Simulation summary

When the (100) face of calcium thallium bromide CaTl$_2$Br$_4$ in C2/m (12.2 Å film) is calculated with PET-OMAD-S (machine-learned potential), the specific surface energy is 0.08 J/m².
When the (100) surface of Li2HgHF6 in C2/m (8.4 Å film) is calculated with DFT (r2SCAN), the specific surface energy is 0.28 J/m².
We ran optPBE-vdW on the (010) face of magnesium lead selenide MgPb$_4$Se$_5$ in C2/m (8.4 Å film) (remark: doubtful: it includes the strain energy of another functional's geometry) and found that its specific surface energy is 0.40 J/m².
We ran HISS on the (110) surface of Zr3Ag5 in P4/mmm (7.1 Å film) (remark: doubtful: it includes the strain energy of another functional's geometry) and found that its specific surface energy is 1.31 J/m².